Within optB88-vdW//rev-vdW-DF2, RuCp2 adsorbed on Ru(0001) precovered with 1.3 (Cp) per nm² (supercell area of 1.59 nm²) (remark: the same calculation in rev-vdW-DF2 missed its lab check on clean surfaces; it binds differently on the clean surface) is found to have an adsorption energy penalty vs. the clean surface (positive = weaker binding) of 0.19 eV.